{"formula": "Zr3TaSi2Ge2", "sg": "Fmmm", "xc": "PET-OMAD-S (machine-learned potential)", "bulk modulus [GPa]": 133}
{"formula": "monoclinic ZrHfO4", "sg": "#7", "xc": "PBE0@PBE", "calculated band gap [eV]": 6.68}
{"formula": "trigonal Ge2Sc2Se5", "sg": "#164", "xc": "r2SCAN+rVV10", "lattice constant a [Å]": 3.911, "lattice constant c [Å]": 15.89, "density [g/cm³]": 4.970, "mean distance to the nearest neighbour [Å]": 2.709, "mean spacing of the layers [Å]": 15.89}
{"formula": "monoclinic NbGdO4", "case": "nitrogen-on-oxygen substitution (NO) (site 1 of 2), 12.5% N substitution", "xc": "DFT (PBE)", "lattice constant a [Å]": 7.152, "lattice constant b [Å]": 11.25, "lattice constant c [Å]": 5.105, "mean distance from the doped site to its nearest neighbour [Å]": 1.988, "change in volume per atom [%]": 0.533}
{"formula": "hexagonal La2O3", "sg": "P-3m1", "case": "(0001) surface, 18.5 Å film", "xc": "PBE+D3(BJ)", "calculated smallest direct gap [eV]": 4.055, "experimental value": "La2O3 (C-form, Ia-3): optical gap 5.6 eV (film, onset of strong absorption, UV absorption edge)"}
{"formula": "orthorhombic BN", "sg": "#36", "case": "+1.6% biaxial strain in the (11-20) plane", "xc": "HSE06@PBE", "calculated widest gap near the Fermi level [eV]": 6.518, "calculated gap between filled and empty levels [eV]": 6.518, "experimental value": "unstrained BN (hexagonal, P63/mmc): band gap 6.4 eV (approximate)"}
{"formula": "orthorhombic GaLi2", "sg": "#63", "case": "(010) facet, 14.0 Å thick", "xc": "PBEsol+D3(BJ)", "surface energy [J/m²]": 1.68}
{"formula": "monoclinic PtZr3S4Te4", "sg": "#6", "case": "neutral vacancy on the zirconium sublattice (VZr) (site 2 of 3), 24-atom simulation cell", "xc": "DFT-LDA", "density of states within about 0.4 eV of the Fermi level [states/eV per atom]": 0.325}
{"formula": "wurtzite AlAs", "sg": "P63mc", "case": "neutral H interstitial, 36-atom cell, As-rich", "xc": "DFT (PBEsol)", "formation energy [eV]": 1.62}
{"formula": "trigonal NiMoP2", "sg": "#164", "case": "neutral vacancy on the phosphorus sublattice (VP), biaxial ε_∥ = +0.8%, (0001) plane in the ordered lattice's basis, cell size 36 atoms, μ_i at pure-element values", "xc": "DFT (PBEsol)", "formation energy [eV]": 1.87}
{"formula": "zincblende GaAs", "sg": "#216", "xc": "DFT-LDA", "bulk modulus [GPa]": 74, "experimental value": "bulk modulus 74.8 GPa (zincblende)"}
{"formula": "rhombohedral GaInS3", "sg": "#161", "case": "(11-20) facet, 6.4 Å thick", "xc": "r2SCAN+D3(BJ)-ATM", "remark": "doubtful: it includes the strain energy of another functional's geometry", "surface energy [J/m²]": 0.49}